DFT results

Calculations on tetragonal BaAcCrO4 in I4mm with r²SCAN yield a lowest magnon velocity of 0.25 km s⁻¹.
With r²SCAN, we obtain for tetragonal La2FeRhSi2 in P-4m2 (remark: The state that began with all its spins parallel has lost its moments, and lies 21 meV per spin above this order in r2SCAN, which is far less than parallel spins do in the model. So its spins don't follow the model, and none of these values can be relied on) a lowest magnon velocity of 43 km s⁻¹.
Calculations on tetragonal SrFeRhSi2 in I-4m2 with r²SCAN yield a lowest magnon velocity of 59 km s⁻¹.
Calculations on cubic Cd2Ru2O7 in Fd-3m with r²SCAN yield a lowest magnon velocity of 25 km s⁻¹.
Calculations on YMnInSe3 in Cmcm with r²SCAN yield a lowest magnon velocity of 1.4 km s⁻¹.
With r²SCAN, we obtain for tetragonal LaMnCoP2 in I-4m2 a lowest magnon velocity of 32 km s⁻¹.
Calculations on tetragonal Sr2FeO3Br in P4/nmm with r²SCAN yield a lowest magnon velocity of 0.18 km s⁻¹.
Calculations on PtRuO4 in Cmmm with r²SCAN yield a lowest magnon velocity of 3.3 km s⁻¹.
With r²SCAN, we obtain for BaFeZnGa2 in P4/mmm a lowest magnon velocity of 180 km s⁻¹.
With r²SCAN, we obtain for Y6CrGe2S14 in P1 a lowest magnon velocity of 0.30 km s⁻¹.
Calculations on monoclinic Ho3Co2Zn4 in C2/m with r²SCAN yield a lowest magnon velocity of 94 km s⁻¹.
Calculations on tetragonal Mg14CoFeO16 in P4/mmm with r²SCAN yield a lowest magnon velocity of 1.8 km s⁻¹.
With r²SCAN, we obtain for CoSi in Pnma (remark: With all its spins parallel, the crystal lies 31 meV per spin above this order in r2SCAN, which is far less than in the model. So its spins don't follow the model, and none of these values can be relied on) a lowest magnon velocity of 24 km s⁻¹.
With r²SCAN, we obtain for Li2CrO2 in Immm a lowest magnon velocity of 0.59 km s⁻¹.
Calculations on tetragonal CaMg6MnO8 in P4/mmm with r²SCAN yield a lowest magnon velocity of 0.59 km s⁻¹.
Calculations on Mn2GaC in R-3m with r²SCAN yield a lowest magnon velocity of 25 km s⁻¹.